Simulation summary

| compound | symmetry | method | total magnetic moment per atom [μ_B/atom] |
|---|---|---|---|
| AcBr3 | R-3 | r²SCAN+D4 | 0.00 |
| orthorhombic calcium hafnium oxide | Pnma | r²SCANh | 0.00 |
| TlCuThTe3 | Cmcm | r²SCAN+rVV10 | 0.00 |
| KAuS2 | P4/mbm | DFT-PBEsol | 0.00 |